monoclinic BaCa3Sn2Sb4 [C2], at 4 GPa by DFT-PBEsol → DOS within ~0.2 eV of EF 0.378 states/eV per atom
orthorhombic SO2 [Aea2], at 6 GPa by HSE12s → calculated Eg 3.72 eV
CuAg5 [Cmmm], +3% biaxial strain in the (001) plane by DFT (r2SCAN) (remark: doubtful: the k-mesh, or the interpolation on it, may be too coarse) → DOS within ~0.2 eV of EF 0.261 states/eV per atom
tetragonal LiSr2AuO4 [P4/mmm] by SevenNet-0 (machine-learned potential) → volume 14.4 Å³ per atom
tetragonal Hf3MoC4 [I4/mmm] by PET-MAD-S 1.6 (machine-learned potential) → bulk modulus B 247 GPa
NiS2F2 [C2/m] by rev-vdW-DF2 → DOS within ~0.2 eV of EF 0.502 states/eV per atom, spin polarisation of the electronic states near the Fermi level -63.23 %, maximum local spin moment 1.523 μB
orthorhombic RuNi3Cu4 [Cmm2] by BEEF-vdW (remark: doubtful) → volume 12.1 Å³ per atom
monoclinic Cs2H4AsPO8 [C2] by hybrid DFT (HSE06) → calculated direct gap Eg,dir 6.336 eV
rhombohedral Co4CuAl5 [R-3m], under biaxial strain of +1% in the (0001) plane by EAM (force field) → strain-induced change in total energy 1.814 meV per atom, mean biaxial stress (tension positive) 2.147 GPa
hexagonal Y4InGaN2 [P-6m2] by DFT (r2SCAN) → DOS within ~0.2 eV of EF 0.504 states/eV per atom, isotropic shear modulus μ (Hill approximation) 55.12 GPa, Young's modulus (Voigt–Reuss–Hill average) 138.1 GPa, elastic constant C11 162.6 GPa, elastic constant C12 56.81 GPa, elastic constant C13 58.99 GPa
cubic Cs2SiH6 [Fm-3m] by DFT (r2SCAN) → calculated direct gap Eg,dir 3.204 eV
orthorhombic Fe3Pt4Al [Pmmm] by rMGGAC → DOS within ~0.2 eV of EF 0.525 states/eV per atom, spin polarisation of the electronic states near the Fermi level -55.95 %, maximum local spin moment 3.297 μB
tetragonal Co4CuSn5 [P4/mmm] by hybrid DFT (HSE06) → magnetic moment 0.44 Bohr magnetons per atom
K2HfCu2S4 [C2/m] by PET-OMat-S (machine-learned potential) → volume 20.8 Å³ per atom
rhombohedral HgCdSTe [R3m], under biaxial strain of +2% in the (0001) plane by rev-vdW-DF2 → strain-induced change in total energy 5.260 meV per atom, mean biaxial stress (tension positive) 1.289 GPa
cubic MnRuZnGa [F-43m], ++−− spin pattern by optB86b-vdW → calculated Eg 0.00 eV
triclinic NiAg2Cu2Ir2 [P1], P1-type order, 46% pairs of dissimilar atoms by hybrid DFT (HSE06) → calculated Eg 0.00 eV
Mg2Fe3In [R-3m] by DFT (r2SCAN) → magnetic moment 1.30 Bohr magnetons per atom
monoclinic In5GaAl2Sb8 [Cm], under biaxial strain of +2% in the (001) plane by DFT-PBEsol (remark: doubtful) → strain-induced change in total energy 4.254 meV per atom
Ag5SbO4S [P4/nmm], on the lattice of Ag5SbO4Se by DFT-PBEsol → DOS within ~0.4 eV of EF 0.147 states/eV per atom
PdCoNi2Si8 [R-3m], at 6 GPa by PET-OMat-S (machine-learned potential) → volume 13.3 Å³ per atom
orthorhombic CuInSbSe4 [Imma] by DFT-PBEsol (remark: without LO-TO splitting) → highest phonon wavenumber at q = 0 (without LO–TO splitting) 222 cm⁻¹
Rh3Mg2In [P4/mmm] by SevenNet-0 (machine-learned potential) → lowest Γ-point phonon frequency excluding acoustic modes (imaginary reported as negative) 86.94 cm⁻¹
tetragonal Zr8Au2GaPd [P422] by PET-OMat-S (machine-learned potential) → bulk modulus B 113 GPa